{"formula": "N on O's site with added H near the interface of amorphous HfO2 on amorphous In2O3", "case": "2.3 Å into the amorphous In2O3 from interface 1", "xc": "r²SCAN", "remark": "one site in one model; includes a wider rearrangement of the stack; the passivant doesn't stay bonded at the defect; its depth differs with its charge; not checked against measurements", "binding energy (positive if bound) relative to interstitial H 4.9 Å into the amorphous In2O3, Fermi level at the VBM of amorphous In2O3 [eV]": -0.14, "E_bind (> 0 if bound) relative to interstitial H 4.9 Å into amorphous In2O3, E_F at mid-gap (a-In2O3) [eV]": -0.14, "hydrogen binding energy with respect to interstitial H 4.9 Å into amorphous In2O3 (positive = bound), Fermi level at the conduction-band minimum of amorphous In2O3 [eV]": 0.13}